thallium(I) oxide (#166), free-standing 2D crystal, 4 layers
functional: r2SCAN+D3(BJ)
cleaving energy: 0.35 J m-2

Cd4Te3Se (#215)
functional: LAK
average volume per atom: 35.7 Å³ per atom